Computed values

formula, symmetry, system, theory, remark, formation energy at the VBM for charge state +1 [eV], formation energy at the VBM for charge state 0 [eV], formation energy at the VBM for charge state -1 [eV]
orthorhombic MgO5Se2, #60, "H in an interstitial position (H(i)), in the growth that favours it most", r²SCAN with HSE06 band edges, -, -0.89, 1.40, 4.53
hexagonal BaHfO9Si3, #188, "Al at the Si position (Al(Si)), in the growth that favours it most", r²SCAN with HSE06 band edges, further charges may be stable, 2.69, 1.72, 3.47